Calculations on In₆MoO₁₂ (space group #148) with r2SCAN yield a m_e* of 4.60 m_e.

Calculations on KLiTiS3 (space group C2/c) with r2SCAN yield a m_e* of 1.70 m_e.

Calculations on SrPb2O2Cl2 (space group C2/m) with r2SCAN+rVV10 yield a m_e* of 0.61 m_e.

Calculations on Rb₃Ge₂Br₅Cl₂ (space group #139) with r2SCAN+rVV10 yield a m_e* of 0.23 m_e.

Calculations on K2PbVCl8 (space group P2/m) with r2SCAN+U+rVV10 yield a m_e* of 4.70 m_e.

Calculations on Na₂NpSnS₄ (space group #10) with r2SCAN yield a m_e* of 6.60 m_e.

Calculations on Sr₄SCl₆ (space group #137) with r2SCAN+rVV10 yield a m_e* of 0.44 m_e.

With r2SCAN, we obtain for HoP3O9 (space group Cc) a m_e* of 0.55 m_e.

Calculations on C₆H₄Au₂Cl₆N₂S₂ (space group #15) with r2SCAN+rVV10 yield a m_e* of 3.40 m_e.

Calculations on YScSi2O7 (space group C2) with r2SCAN yield a m_e* of 2.20 m_e.

Calculations on trigonal bismuth trifluoride with r2SCAN yield a m_e* of 2.30 m_e.

With r2SCAN+U, we obtain for Cs₃Rb₃ZnCoO₅ (space group #8) a m_e* of 0.43 m_e.

With r2SCAN, we obtain for BaH₂ (barium hydride) (space group #194) a m_e* of 0.44 m_e.

With r2SCAN, we obtain for TbY₄N₅ (space group #139) a m_e* of 0.22 m_e.

Calculations on RbHgSbSe₃ (space group #14) with r2SCAN+rVV10 yield a m_e* of 0.32 m_e.

With r2SCAN, we obtain for Ag₂(NH₃)(N₅)₂ (space group #14) a m_e* of 15.00 m_e.

With r2SCAN, we obtain for Rb₂RhF₅ (space group #123) a m_e* of 0.80 m_e.

Calculations on Ba₂YMn₂F₁₁ (space group #145) with r2SCAN+U yield a m_e* of 0.61 m_e.

With r2SCAN+U, we obtain for CaMoF₆ (space group #12) a m_e* of 6.10 m_e.

Calculations on TlSc5S8 (space group C2/m) with r2SCAN yield a m_e* of 0.80 m_e.

With r2SCAN, we obtain for NaTb(SO₄)₂·H₂O (space group #152) a m_e* of 0.56 m_e.

Calculations on RbKFe₂I₈ (space group #12) with r2SCAN+U+rVV10 yield a m_e* of 23.00 m_e.

Calculations on Cs₂AgHgF₆ (space group #139) with r2SCAN yield a m_e* of 3.80 m_e.

With r2SCAN+rVV10, we obtain for C₁₂H₁₂N₂S₂ (space group #4) a m_e* of 8.10 m_e.